Formula; Symmetry; System; Theory; Remark; Result
atomic S on the TiN(100) surface; -; 1.4 S atoms/nm², most stable site; rev-vdW-DF2; -; "wavenumber ν̃ of the lowest of three localised sulfur vibrations in a static lattice 86 1/cm; ν_mid(S) (middle of 3 modes, fixed host) 91 1/cm; highest of three vibrational eigenfrequencies with only the S atom free to move 396 1/cm"
the reaction CH2NH2* → CH2NH* + H* on Al-terminated D023-ZrAl3(110); -; -; harmonic transition-state theory on optB88-vdW//rev-vdW-DF2; the same calculation in rev-vdW-DF2 missed its lab check on barriers; "log₁₀ of the forward rate constant k_f (s⁻¹) at 200 °C -0.2; log₁₀ of the forward rate constant k_f (s⁻¹) at 300 °C 2.1; log₁₀ of the forward rate constant k_f (s⁻¹) at 400 °C 3.7; log10 of the reverse rate constant in s⁻¹ at 300 °C, per site at unit coverages 2.8"
[Y(C4H5O6)(H2O)6]²⁺ = [Y(C4H4O6)(H2O)5]⁺ + H2O + H⁺ (aqueous); -; ligand, in any protonation state: L-tartrate; LC-ωPBE-D3(BJ)/SMD//B3LYP-D4 with no outer waters and a literature proton hydration energy; "the same calculation in ωB97M-V/SMD missed its lab check; the method's mean absolute error on like measurements is 4.1 log units"; acidity constant pK_a at 25 °C 0.8
hydroxylated (0001) slab of hexagonal La2O3 (OH coverage: 10.0 nm⁻²); -; "C atom (in C2H3O2; bonded to 2 O and C) of the adsorbed product of the step OH* + AcOH → OAc* + H2O, 0.83 nm⁻² coverage"; PBEsol ΔSCF on r2SCAN+rVV10 geometries; "its lab check passed, but had no case like this; one of several forms of this termination; the surface is metastable, as it has a lower form; the product may have lower forms; a little less sure, as it converged slowly"; C 1s core-level binding energy (CLBE, from the surface's pre-adsorption vacuum level, aligned to one measured peak) 292.50 eV
ordered Hf0.5Zr0.5O2; Pc, #7; aluminum–yttrium complex (Al_Zr–Y_Zr), polar orthorhombic phase, Hf and Zr in alternate (001) planes, charge -1, spin 1/2, about C1 symmetry, nucleus: Y with 8 O at 2.14 to 3.04 Å, part of the defect, 2.58 Å from the atom with the most spin; r2SCAN on HSE06 geometries; this charge is never the stable one; atomic spin population (Voronoi partitioning) 0.000 electrons
cubic Y2O3; Ia-3, #206; nitrogen–silicon complex (N_O–Si_Y), charge-state-specific ground-state geometry; r²SCAN; not checked against measurements; "relaxation volume (charge state +1, electron reservoir at the VBM) -11.0 Å3; ΔV_rel (q = +1, E_F = E_C) -6.7 Å3"
bond scission in IrH(PF3)4* to give IrH(PF3)3* and PF3* on Ir(111) with a pre-existing CO adlayer of density 5.6 nm⁻²; -; slab cell with a surface area of 1.61 nm²; harmonic transition-state theory on optB88-vdW//rev-vdW-DF2; "the same calculation in rev-vdW-DF2 missed its lab check on clean surfaces' barriers; no saddle was found on the path"; "log10 of the reverse rate constant in s⁻¹ at 300 °C, per site at unit coverages -16.9; log₁₀ of the reaction probability per gas-surface collision at 300 °C, without blocking by the layer -6.2"
reduced-density amorphous InGaZnO4 (ρ = 5.24 g cm⁻³); -; "O atom (bonded to 1 In, 1 Ga and 2 Zn; to 2 In, 1 Ga and 1 Zn without the defect; 3.13 Å from the defect) at an O vacancy (charge +2; the missing O was bonded to 1 In, 1 Ga and 1 Zn; nearest metals Zn at 1.8 Å, In at 2.3 Å, Ga at 2.5 Å, Ga at 3.5 Å and In at 4.0 Å)"; HSE06 on r2SCAN geometries; "such values missed their lab check; a learned potential made the glass; includes a lasting rearrangement of the glass"; ¹⁷O C_Q -2.73 MHz
Hf on Al's site near the interface of amorphous HfO2 on amorphous Al2O3; -; 1.1 Å into the amorphous Al2O3 from interface 1, at a site bonded to 5 O; HISS; "one site in one model; a metastable level in HSE06; the glass itself may hold the carrier; the same calculation in HSE06 missed its lab check"; +1/0 trap level above the valence band edge of amorphous HfO2 5.81 eV
SiO2 on Si0.75Ge0.25(110) strained to Si; -; "Si atom (bonded to 3 Si at 2.33 to 2.35 Å; 0.0 Å from the defect's centre; 0.5 Å into the Si0.75Ge0.25 from the interface) at a Si dangling bond (backed by three Si, a centre of the Pb family) (charge -1; 0.5 Å into the Si0.75Ge0.25 from the interface) in a stack"; r2SCAN ΔSCF on HSE06 geometries; "atoms' shifts narrowly missed their lab check; one small model of the interface; the frozen core made Si's shifts 12% too large in test molecules"; Si 2p core-level shift (CLS) referenced to the same atom in the defect-free cell -1.51 eV
α-cristobalite SiO2(101) surface with a single-silanol density of 4.9 nm⁻²; -; "reaction O-SiHMe2* + O3 → O-SiHMe(OOOMe)* (oxidant's insertion; following O-H* + SiH2Me2 → O-SiHMe2* + H2; the grafted Si is bonded to one O of the surface), in-plane supercell area 1.63 nm²"; rev-vdW-DF2//r2SCAN+rVV10; "not checked against measurements; a lower path may exist; a spin crossing wasn't calculated; one determinant describes ozone poorly; other bonds change too"; "activation energy from the adsorbed state 0.86 eV; E_TS − E(separated reactants) 0.56 eV; reverse reaction barrier 3.36 eV; overall barrier height, largest energy difference between any state and a later, higher one 0.86 eV"
interstitial O near the HfO2/GaN(0001) interface; -; 4.4 Å into a-HfO2, interface 2 = N-face (000-1) GaN in contact with HfO2, 3 Hf + 1 O bonding in the 0 charge state, 4 Hf bonding in the -2 charge state; TASK; "one site in one model; one charge is only metastable; not converged with the cell's size; the same calculation in HSE06 missed its lab check"; thermodynamic charge-state transition energy (-1/-2) from the valence band top of GaN -0.09 eV
amorphous In-Ga-Zn-O (In:Ga:Zn = 1:3:6); -; "O atom (bonded to 2 Ga and 1 Zn; 2.92 Å from the defect) at an O vacancy (charge 0; the missing O was bonded to 1 Ga and 3 Zn; nearest metals Zn at 1.4 Å, Ga at 1.6 Å, Zn at 2.4 Å, Zn at 2.6 Å and Zn at 3.3 Å)"; HSE06 on r2SCAN geometries; "such values missed their lab check; a learned potential made the glass; includes a lasting rearrangement of the glass"; ¹⁷O C_Q 5.90 MHz
a-InGaO (In:Ga = 3:1); -; "O atom (bonded to 3 In and 1 Ga; 2.94 Å from the defect) at an O vacancy (charge +2; the missing O was bonded to 3 In and 1 Ga; nearest metals In at 2.1 Å, Ga at 2.4 Å, In at 2.5 Å, In at 2.7 Å and Ga at 3.3 Å)"; r²SCAN; "such values missed their lab check; a learned potential made the glass"; "¹⁷O C_Q 1.92 MHz; quadrupolar asymmetry parameter η_Q 0.60"
GeSe in the amorphous state; -; reaction Ge-Se + H2 → Ge-H + H-Se of one molecule with one Ge-Se bond, at a typical Ge–Se–Ge linkage of 109°, breaking bond 2.52 Å, target Ge bonded to 3 Se, leaving Se to 2 Ge; transition-state theory on r2SCAN+rVV10; "not checked against measurements; a learned potential made the glass; the attacked bond doesn't fully break; includes a lasting rearrangement of the glass; no tunnelling or back reaction"; "log₁₀ k_eff (effective rate per bond in s⁻¹, equilibrium with 1 bar gas, 400 °C) -5.2; log₁₀ k_eff (effective rate per bond in s⁻¹, equilibrium with 1 bar gas, 900 °C) 0.2"
4H-SiC; -; boron–chlorine complex (B_Si–Cl_C), charge-state-specific ground-state geometry; HSE06; not checked against measurements; "relaxation volume (charge state +1, electron reservoir at the VBM) 4.2 Å3; ΔV_rel (q = +1, E_F = E_C) 4.6 Å3; formation energy shift per percent of tensile biaxial (001) strain, q = +1, at E_F = E_V -183 meV/%; dE_f/dε for uniaxial stress ∥ [100] (ε > 0 in tension, q = +1, E_F = E_VBM, min. over orientations) -99 meV/%; formation energy change per unit tensile strain under [100] uniaxial stress, highest value over orientations, q = +1, E_F at the valence band maximum -38 meV/%"